Simulation summary

Q: What does PBEsol on r2SCAN geometries give for Sb diffusion by exchange with a vacancy in molybdenum disilicide (I4/mmm) (occupying the Si lattice site, associated with a missing Si atom) (remark: the same calculation in r2SCAN missed its lab check; may not be converged with the cell's size)?
A: The activation energy of diffusion at a fixed vacancy concentration is 0.07 eV.

Task: estimate the RPBE on r2SCAN geometries result for Sc diffusion by exchange with a vacancy in copper dialuminide (I4/mcm) (occupying the Al lattice site, associated with a missing Al atom) (remark: the same calculation in r2SCAN missed its lab check; an upper bound).
Answer: activation energy of diffusion at a fixed vacancy concentration 0.53 eV

Q: What does r2SCAN meta-GGA give for Pd migration by the vacancy mechanism in HfN (Fm-3m) (on Hf's site, paired with a vacancy of Hf) (remark: this method missed its lab check)?
A: The activation energy of diffusion at a fixed vacancy concentration is 3.04 eV.

Q: What does optB86b-vdW on r2SCAN geometries give for Sn migration by the vacancy mechanism in WC (P-6m2) (on C's site, paired with a vacancy of C) (remark: the same calculation in r2SCAN missed its lab check; an upper bound)?
A: The activation energy of diffusion at a fixed vacancy concentration is 3.31 eV.

Task: estimate the RPBE on r2SCAN geometries result for Cr diffusion by exchange with a vacancy in iridium monosilicide (Pnma) (substitutional on the Ir site, paired with an Ir vacancy, b < a < c setting) (remark: the same calculation in r2SCAN missed its lab check).
Answer: activation energy of diffusion at a fixed vacancy concentration 2.71 eV

Q: What does r2SCAN meta-GGA give for Nb diffusion by exchange with a vacancy in titanium disilicide (Cmcm) (on the Ti site, paired with a V_Ti, axes a < c < b) (remark: this method missed its lab check; an upper bound)?
A: The activation energy of diffusion at a fixed vacancy concentration is 5.37 eV.

Q: What does optB86b-vdW on r2SCAN geometries give for vanadium diffusion by exchange with a vacancy in ruthenium monosilicide (Pm-3m) (occupying the Si lattice site, associated with a missing Si atom) (remark: the same calculation in r2SCAN missed its lab check; the lone guest isn't fully relaxed; a moment differs between the k-meshes)?
A: The activation energy of diffusion at a fixed vacancy concentration is 3.53 eV.

Task: estimate the PBEsol on r2SCAN geometries result for Mg migration by the vacancy mechanism in VN (P-6m2) (on V's site, paired with a vacancy of V) (remark: the same calculation in r2SCAN missed its lab check; a structure wasn't relaxed in its final electronic state).
Answer: activation energy of diffusion at a fixed vacancy concentration 2.11 eV

Task: estimate the r2SCAN meta-GGA result for Na diffusion by exchange with a vacancy in titanium aluminum nitride Ti<sub>2</sub>AlN (P6<sub>3</sub>/mmc) (occupying the Al lattice site, associated with a missing Al atom) (remark: this method missed its lab check).
Answer: activation energy of diffusion at a fixed vacancy concentration 0.74 eV

Q: What does optB86b-vdW on r2SCAN geometries give for Re diffusion by exchange with a vacancy in nickel monoaluminide (Pm-3m) (occupying the Al lattice site, associated with a missing Al atom) (remark: the same calculation in r2SCAN missed its lab check; an upper bound)?
A: The activation energy of diffusion at a fixed vacancy concentration is 1.71 eV.

Q: What does RPBE on r2SCAN geometries give for Cr diffusion by exchange with a vacancy in intermetallic RuTi (Pm-3m) (occupying the Ru lattice site, associated with a missing Ru atom) (remark: the same calculation in r2SCAN missed its lab check; an upper bound)?
A: The activation energy of diffusion at a fixed vacancy concentration is 3.97 eV.

Task: estimate the optB86b-vdW on r2SCAN geometries result for Mg migration by the vacancy mechanism in IrAl (Pm-3m) (on Ir's site, paired with a vacancy of Ir) (remark: the same calculation in r2SCAN missed its lab check; an upper bound).
Answer: activation energy of diffusion at a fixed vacancy concentration 4.51 eV

Q: What does PBEsol on r2SCAN geometries give for Co diffusion by exchange with a vacancy in niobium disilicide (P6<sub>2</sub>22) (occupying the Si lattice site, associated with a missing Si atom) (remark: the same calculation in r2SCAN missed its lab check)?
A: The activation energy of diffusion at a fixed vacancy concentration is 0.59 eV.

Task: estimate the RPBE on r2SCAN geometries result for Au migration by the vacancy mechanism in V2AlC (P63/mmc) (on Al's site, paired with a vacancy of Al) (remark: the same calculation in r2SCAN missed its lab check).
Answer: activation energy of diffusion at a fixed vacancy concentration 0.70 eV

Q: What does RPBE on r2SCAN geometries give for Cr diffusion by exchange with a vacancy in niobium monocarbide (Fm-3m) (occupying the Nb lattice site, associated with a missing Nb atom) (remark: the same calculation in r2SCAN missed its lab check; the ideal crystal is unstable in this method)?
A: The activation energy of diffusion at a fixed vacancy concentration is 4.23 eV.

Q: What does r2SCAN meta-GGA give for Sc diffusion by exchange with a vacancy in tantalum disilicide (P6<sub>2</sub>22) (occupying the Ta lattice site, associated with a missing Ta atom) (remark: this method missed its lab check; an upper bound)?
A: The activation energy of diffusion at a fixed vacancy concentration is 5.72 eV.

Task: estimate the PBEsol on r2SCAN geometries result for In diffusion by exchange with a vacancy in titanium diboride (P6/mmm) (occupying the Ti lattice site, associated with a missing Ti atom) (remark: the same calculation in r2SCAN missed its lab check; may not be converged with the cell's size).
Answer: activation energy of diffusion at a fixed vacancy concentration 5.56 eV